| Formula | Space group | Method | Result | observed |
|---|---|---|---|---|
| C₁₂H₁₉CuN₅O₂S | P-1 | r2SCAN+rVV10 shifted to the HSE06 gap | refractive index at 589 nm in a direction 20° from the a axis 1.66; n(589 nm) at 23° from the b axis 1.90; n at 589 nm along the indicatrix axis 31° from the crystallographic c axis 1.97 | - |
| Au₅Bi₂F₂₁ | P-1 | r2SCAN shifted to the HSE06 gap | n(589 nm) at 33° from the b axis 1.75; n at 589 nm along the indicatrix axis 48° from the crystallographic c axis 1.82; refractive index at 589 nm in a direction 34° from the a axis 1.85 | - |
| orthoferrite FeEuO₃ | Pnma | r2SCAN+U shifted to the HSE06 gap | n (E ∥ a, λ = 589 nm) 2.73; RI at 589 nm (along b) 2.70; c-axis refractive index at 589 nm 2.77 | - |
| MgAg₂Cs₂Br₆ | R-3m | r2SCAN+rVV10 shifted to the HSE06 gap | n_o(589 nm) 1.93; c-axis refractive index at 589 nm 1.83 | - |
| Fe₂OF₃ | Amm2 | r2SCAN+U shifted to the HSE06 gap | n (E ∥ a, λ = 589 nm) 2.02; RI at 589 nm (along b) 1.75; c-axis refractive index at 589 nm 1.87 | - |
| NpYRb₂Te₄ | P2/m | r2SCAN+rVV10 shifted to the HSE06 gap | RI (λ = 589 nm, ⊥ ab plane) 2.54; n (E ∥ a, λ = 589 nm) 2.92; RI at 589 nm (along b) 3.05 | - |
| Ca₂P₂O₇ | C2/m | r2SCAN shifted to the HSE06 gap | n at 589 nm along the indicatrix axis 16° from the crystallographic c axis 1.60; refractive index at 589 nm in a direction 27° from the a axis 1.62; RI at 589 nm (along b) 1.63 | Ca2P2O7 (β, P41): refractive index = 1.63 (at 589 nm, in the basal plane) |
| NiBiB₃O₇ | Aem2 | r2SCAN+U shifted to the HSE06 gap | n (E ∥ a, λ = 589 nm) 2.02; RI at 589 nm (along b) 2.02; c-axis refractive index at 589 nm 1.98 | - |
| K2Na2HgAs2 | R-3m | r2SCAN+rVV10 shifted to the HSE06 gap | n_o(589 nm) 2.51; c-axis refractive index at 589 nm 3.60 | - |
| Al₂ScBa₃O₈ | C2/m | r2SCAN shifted to the HSE06 gap | RI at 589 nm (along b) 1.87; n at 589 nm along the indicatrix axis 17° from the crystallographic c axis 1.95; refractive index at 589 nm in a direction 20° from the a axis 2.48 | - |
| AlTe | P-3m1 | r2SCAN+rVV10 shifted to the HSE06 gap | n_o(589 nm) 3.06; c-axis refractive index at 589 nm 2.95 | - |
| Pd₃Bi₂O₈ | C2/m | r2SCAN shifted to the HSE06 gap | RI at 589 nm (along b) 3.18; n at 589 nm along the indicatrix axis 10° from the crystallographic c axis 3.26; refractive index at 589 nm nearly normal to the bc plane 4.03 | - |
| C₁₃H₂₀BrNO₄ | P-1 | r2SCAN+rVV10 shifted to the HSE06 gap | n at 589 nm along the indicatrix axis 36° from the crystallographic c axis 1.57; n(589 nm) at 44° from the b axis 1.66; refractive index at 589 nm in a direction 42° from the a axis 1.75 | - |
| Cd₂K₂TeO₆ | C2/m | r2SCAN shifted to the HSE06 gap | RI (λ = 589 nm, ⊥ ab plane) 1.77; RI at 589 nm (along b) 1.85; n (E ∥ a, λ = 589 nm) 1.85 | - |
| Sc₂CaTe₄ | P2/m | r2SCAN shifted to the HSE06 gap+SOC | RI at 589 nm (close to the ab-plane normal) 3.31; RI at 589 nm (along b) 3.84; refractive index at 589 nm in a direction 8° from the a axis 4.02 | - |
| Ba2PoF8 | Imm2 | r2SCAN shifted to the HSE06 gap | n (E ∥ a, λ = 589 nm) 1.70; RI at 589 nm (along b) 1.72; c-axis refractive index at 589 nm 1.66 | - |